DFT results

Task: estimate the HSE06 result for Na2ZnH4 in Cmcm.
Answer: calculated electronic band gap 4.21 eV

Q: What does r2SCAN give for Na7 Nb1 Se8 Si1 in P21, #4?
A: The calculated electronic band gap is 1.94 eV.

Task: estimate the r2SCAN result for Fe2 Na1 O4 Rb1 in Pc, #7.
Answer: volume per atom 15.4 Å³ per atom

Task: estimate the r2SCAN with spin-orbit coupling result for antiperovskite Rb3AuO in Pm-3m.
Answer: E_inv (r2SCAN, negative for inverted bands) 0.28 eV

Q: What does r2SCAN+U give for Ba2 Mo1 O4 in I4/mmm, #139?
A: The largest atomic magnetic moment is 1.04 μ_B, the μ_0M is 0.00 T and the energy by which FM order is favored over the best competing order is -87 meV per magnetic atom.

Q: What does r2SCAN give for Be6 Ir7 U4 in Im-3m, #229?
A: The volume per atom is 15.2 Å³ per atom.

Q: What does r2SCAN+rVV10 give for Ca1 Cs2 S2 in R-3m, #166?
A: The ρ_calc is 3.56 g/cm3 and the cohesive energy per atom is 3.53 eV atom⁻¹.

Task: estimate the r2SCAN+rVV10 result for Ta2 Tc3 Ti3 in P4mm, #99.
Answer: ρ_calc 10.65 g/cm3, energy relative to the most stable decomposition products 52 meV per atom, cohesive energy per atom 6.83 eV atom⁻¹ and DOS at the Fermi level 0.99 per eV per atom

Task: estimate the PBE result for Cl9 Nb2 S4 Tl5 in Immm, #71.
Answer: ρ_calc 4.88 g/cm3, energy relative to the most stable decomposition products -2 meV per atom and cohesive energy per atom 3.52 eV atom⁻¹

Q: What does HSE06 give for Ge1 Mn3 O12 Pr4 in P-1, #2?
A: The volume per atom is 12.2 Å³ per atom.

Q: What does r2SCAN+U give for F3 Li1 Mn1 in R3m, #160?
A: The stabilization energy of the most stable spin configuration found, collinear or not, relative to the trial's own configuration is 0.6 meV per magnetic atom, the noncollinear stabilization energy with the crystal structure held fixed is 0.6 meV per magnetic atom, the angle between the closest noncollinear magnetic moments is 120 degrees, the E(lowest collinear) − E(noncollinear) is 0.6 meV per magnetic atom, the energy lowering from the most stable planar or collinear to a non-coplanar spin structure is 0.0 meV per magnetic atom and the stabilization energy of the lowest collinear or noncollinear state relative to the ferromagnet is 5 meV per magnetic atom.

Task: estimate the r2SCAN result for Ag1 Bi1 Na2 in Cmcm, #63.
Answer: volume per atom 27.4 Å³ per atom

Task: estimate the PBE result for B5 Si1 V3 in Cmcm, #63.
Answer: net magnetization 0.00 μB/atom

Task: estimate the r2SCAN+rVV10 result for cubic potassium magnesium chloride.
Answer: ρ_calc 2.34 g/cm3, energy relative to the most stable decomposition products 24 meV per atom and cohesive energy per atom 3.60 eV atom⁻¹
In the lab, KMgCl3 (phase not stated) shows a density of 2.2 g/cm³.

Task: estimate the r2SCAN result for La1 Sb1 Sc1 in I4/mmm, #139.
Answer: net magnetization 0.60 μB/atom

Task: estimate the PBEsol result for As2 Be2 K1 Ni4 in P4/mmm, #123.
Answer: volume per atom 14.4 Å³ per atom